Calculated properties

C40 vanadium disilicide (P6_222), (10-10) surface, terminated by a half-occupied layer of V, with 2 Si beneath by DFT (r2SCAN) → work function 3.96 eV; vs experimental value: VSi2 (P6222): work function 3.2 eV (298 K)
magnesium tantalum nitride MgTaN2 (I4_1/amd), (101) surface, MgN-terminated, with TaN beneath by DFT (r2SCAN) → surface energy σ 1.98 J/m²
Ga2ZnGeN4 (I-42m), (110) surface, N-terminated, with 2 Ga beneath, from the bulk band edges by hybrid DFT (HSE06) → IP 6.65 eV
yttrium ruthenium germanide YRu2Ge2 (I4/mmm), neutral V_Ge, Ge-rich limit by DFT (r2SCAN) → unrelaxed defect formation energy 4.65 eV, Δμ_tot 0.0 μ_B
titanium tin oxide TiSn2O4 (P4_2/mbc), In_Sn, in the growth regime where the defect forms most readily by r²SCAN with HSE06 band edges → defect formation energy of the +1 charge state for EF at the valence band edge 0.23 eV, defect formation energy of the 0 charge state for EF at the valence band edge 0.98 eV, defect formation energy of the -1 charge state for EF at the valence band edge 1.83 eV
Sr-Au-Sn compound SrAuSn2 (Cmcm), (001) surface, SrAuSn2-terminated, with SrAuSn2 beneath by DFT (r2SCAN) → mean tensile surface stress (τ11 + τ22)/2 1.8 N/m
huntite-type samarium ferroborate, (11-23) surface, O-terminated, with 2 O and B beneath, from the bulk band edges by hybrid DFT (HSE06) (remark: 4f levels left out) → electron affinity 3.94 eV
GaAgTeSe (Cc), V_Se by r²SCAN+rVV10 with HSE06 band edges → number of unpaired electrons in the +2 charge state 0.00, number of unpaired electrons in the 0 charge state 0.00, number of unpaired electrons in the -1 charge state 1, number of unpaired electrons in the -2 charge state 0.00
ZnErAsO (P4/nmm), (101) surface, Er-terminated, with ZnO beneath by DFT (r2SCAN) (remark: 4f levels left out) → occupied surface-state energy referenced to the valence band top 0.19 eV, mean tensile surface stress (τ11 + τ22)/2 0.6 N/m
ErIrSn (P-62m), (0001) surface, ending in Er3Ir over Ir2Sn3 by DFT (r2SCAN) → work function 3.17 eV
Dy2O3 (Ia-3), Si on O's site by r²SCAN with HSE06 band edges (remark: 4f levels left out) → (4+/3+) level relative to the valence band maximum 3.22 eV, (4+/3+) level's depth below the conduction band minimum 2.26 eV, (0/2-) level relative to the valence band maximum 4.77 eV, (0/2-) level's depth below the conduction band minimum 0.71 eV
Sr3SbBO3 (P6_3/mmc), Tb_Sr, Wyck. 2b, frac. coords. 0 0 0.25 by r²SCAN with HSE06 band edges (remark: further charges may be stable; 4f levels left out) → (+/0) level relative to the valence band maximum 2.40 eV, (+/0) level's depth below the conduction band minimum 0.53 eV
cadmium zinc sulfide CdZn3S4 (P-43m), V_Cd by r²SCAN with HSE06 band edges (remark: further charges may be stable) → emission FWHM at room temperature for electron capture in charge state -1 0.38 eV
Gd-Tl compound GdTl (P4/mmm), (100) surface, Tl-terminated, with Gd beneath by DFT (r2SCAN) → work function 4.23 eV
cubic perovskite Rh3ScB, (110) surface, terminated by 2 Rh, with ScRhB beneath by DFT (r2SCAN) → work function 4.21 eV
calcium niobium nitride Ca3NbN3 (Cmcm), neutral V_Ca, 4c site (0, 0.11, 0.25), under Ca-rich conditions by DFT (r2SCAN) → unrelaxed defect formation energy 4.94 eV
Zr4GeN2 (Cmcm), (001) surface, terminated by a half-occupied layer of ZrGe, with Zr beneath by DFT (r2SCAN) → work function 3.92 eV
copper magnesium titanium sulfide Cu2MgTiS4 (I-42m), V_Cu by hybrid DFT (HSE06) → (0/-) level relative to the valence band maximum 0.16 eV, (0/-) level's depth below the conduction band minimum 1.79 eV
thallous carbonate (C2/m), (201) surface, Tl-terminated, with O beneath, from the bulk band edges by hybrid DFT (HSE06) → electron affinity 2.31 eV
C2H20CuLi2N6O22P6 (P-1), (100) surface, H2O-terminated, with O beneath by r²SCAN+rVV10 → local magnetic moment of the topmost Cu atoms 0.75 μ_B
titania-II (Pbcn) by r²SCAN with HSE06 band edges (remark: only lower bounds) → p-type pinning energy E_pin(p) − E_VBM 1.59 eV, depth of the n-type pinning level below EC -0.16 eV
gold gallium telluride AuGa5Te8 (C2), (100) surface, terminated by a half-occupied layer of Te, with Ga beneath, from the bulk band edges by r²SCAN+rVV10 → electron affinity 4.75 eV
2H-tungsten disulphide (P6_3/mmc), Cl_S–V_W complex by hybrid DFT (HSE06) → (0/-) level relative to the valence band maximum 0.32 eV, (0/-) level's depth below the conduction band minimum 1.19 eV, (-/2-) level relative to the valence band maximum 0.89 eV, (-/2-) level's depth below the conduction band minimum 0.62 eV
BaNb2O6 (Pmma), (001) surface, ending in half a plane of O over O, from the bulk band edges by hybrid DFT (HSE06) → electron affinity 4.38 eV
ZrTe2Br2 (C2/m) by hybrid DFT (HSE06) → computed monolayer band gap 1.84 eV
Ta-Pd-Cu compound Ta3PdCu (I4mm), (101) surface, Pd-terminated, with Ta beneath and, on the other side, Ta-terminated, with Cu, Ta and Ta beneath by DFT (r2SCAN) → mean specific surface energy 2.71 J/m², average of the principal surface stresses (mean of both faces, tension positive) 1.8 N/m
T2-Al2MgC2 (P-3m1), V_Al, in the growth regime where the defect forms most readily by r²SCAN with HSE06 band edges → defect formation energy of the -1 charge state for EF at the valence band edge 5.29 eV, defect formation energy of the -2 charge state for EF at the valence band edge 5.53 eV, defect formation energy of the -3 charge state for EF at the valence band edge 6.62 eV
AgBaAsS3 (C2/m), (11-1) surface, terminated by a half-occupied layer of S, with As beneath, from the bulk band edges by hybrid DFT (HSE06) → IP 6.59 eV
sodium samarium selenide NaSmSe2 (R-3m), Br_Se by r²SCAN+rVV10 with HSE06 band edges (remark: 4f levels left out) → (+/0) level relative to the valence band maximum 2.50 eV, (+/0) level's depth below the conduction band minimum 0.04 eV
KAuS5 (Ibam), (100) surface, ending in 4 S over S, from the bulk band edges by DFT (r2SCAN) → IP 5.90 eV
TiTa3N4 (Pm-3m), (211) surface, ending in Ta2N2 over TiTaN2 by DFT (r2SCAN) → work function 4.40 eV
BaHI3O9 (P2_1/c), K_Ba by r²SCAN with HSE06 band edges → (0/-) level relative to the valence band maximum 1.13 eV, (0/-) level's depth below the conduction band minimum 3.60 eV